Compound; Space group; Case; Functional; Remark; Result
SrMgPd; Pnma; (100) surface, 15.0 Å film; LDA; -; vacuum work function 3.83 eV
rhombohedral iridium trioxide(11-20); R-3c, rhombohedral; 12.0 Å slab; r2SCAN+D3(BJ)-ATM; -; E_surf 1.09 J/m²
monoclinic B3PAsSb(010); Cm, monoclinic; 3.4 Å slab; PBEsol; -; ionisation energy 5.30 eV
rhombohedral FeNi6(10-11); R-3, rhombohedral; 12.3 Å slab; GAM; doubtful: it includes the strain energy of another functional's geometry; E_surf 2.46 J/m²
Ge5Si5C2; P1; neutral Ge vacancy (site 1 of 5), 48-atom cell; HSE06; -; DOS near E_F (about ±0.4 eV) 0.099 states/eV per atom
rhombohedral Mg3Zn3SeO5; R32, rhombohedral; -; r2SCAN; doubtful: the cell and its end members may not have kept one structure; mixing energy relative to MgZnO2 and MgZnSe2 in the P-6m2 structure 169.4 meV/atom
tetragonal ZrPd2Cu(100); I4/mmm, tetragonal; 5.9 Å slab; PBEsol; -; DOS near E_F (about ±0.2 eV) 1.097 states/eV per atom
VNbMo2O10; P4mm; neutral H interstitial, 28-atom cell; PBEsol; -; "DOS near E_F (about ±0.4 eV) 0.209 states/eV per atom; spin polarization near E_F -1.16 %; net μ_spin per cell 1.229 Bohr magnetons; highest spin magnetic moment among all atomic sites 0.503 Bohr magnetons"
Mn2SbVO6; P21/c; (010) surface, 5.4 Å film; HSE06; not the ground state; calculated band gap 3.32 eV
triclinic CaGe2O5; P-1, triclinic; -; HSE06; -; "calculated maximum gap around the Fermi energy 4.610 eV; calculated energy gap between occupied and unoccupied states 4.610 eV"
tetragonal Sr2CoPtO6; I4/m, tetragonal; -; MACE-MPA-0 (machine-learned potential); doubtful: it relaxed to a cell whose proportions differ from the given one's by over 8%; "arithmetic mean of the Voigt and Reuss shear moduli 13.33 GPa; E_Hill 38.45 GPa; single-crystal elastic constant C11 157.6 GPa; single-crystal elastic constant C12 60.87 GPa; single-crystal elastic constant C13 101.4 GPa; single-crystal elastic constant C33 178.8 GPa"
orthorhombic Nb2WCo4Cu; Pmmm, orthorhombic; -; SevenNet-l3i5 (machine-learned potential); -; V/N 13.1 Å^3/atom